First-principles data

A Ga atom (bonded to 5 O; 3.01 Å from the defect) at an O vacancy holding one H (charge -1; as H on metal; the missing O was bonded to 1 In and 2 Ga; nearest metals Ga at 1.5 Å, Zn at 1.6 Å, Zn at 2.3 Å, Ga at 2.5 Å and Ga at 3.0 Å) in glassy InGaZnO4 was studied in HSE06 on r²SCAN geometries (remark: such values missed their lab check; a learned potential made the glass; metals trap two of the electrons, and in HSE06 such forms are almost never as stable as charge +1), where its quadrupole coupling C_Q of ⁷¹Ga equals 14.4 MHz.